Calculations on the scandium zirconium nitride ScZr2N3 (space group Immm) with GGA-PBEsol yield a resistivity ρ at 300 K of 11 μΩ cm.

With PET-MAD-S 1.6 (machine-learned potential), we obtain for Sn3GeC2Pb2 (space group R3m) (remark: doubtful: the cell and its end members may not have kept one structure) a mixing energy relative to Sn3Ge3Pb2 and Sn3C3Pb2 in the R3m structure of 168.4 meV atom⁻¹.

With PBE0, we obtain for B4P2AsSb (space group P-4m2) (uniaxially strained by -1.5% along [001]) a theoretical smallest valence-to-conduction band gap at the same k-point of 2.229 eV.

With HSE, we obtain for the Hf-V-Co compound Hf2V3Co (space group R-3m) (uniaxially strained by +1% along [11-20]) a theoretical band gap of 0.0 eV.

Calculations on HgAg2Cl2Br2 (space group C2) with mTASK yield a harmonic mean of the directional hole effective masses of 1.888 m₀.

With GGA-PBEsol, we obtain for CuO (space group P42/mmc) (+4.5% biaxial strain in the (100) plane, other dimensions held) a N(E) within ~0.2 eV of E_F of 0.580 states/eV per atom, an average v_F of 2.826 10⁵ m/s, an E(ε) − E(0) of 52.16 meV atom⁻¹ and an average in-plane stress (σ_xx + σ_yy)/2 (tensile > 0) of 15.60 GPa.

With HISS, we obtain for the nickel carbide Ni2C (space group Pnnm) a volume of 9 Å³ per atom.

Calculations on the Mg-Ti-Ir-Ga compound MgTiIrGa (space group F-43m) (uniaxially strained by +2% along [111]) with GGA-PBEsol yield a volume of 15 Å³ per atom.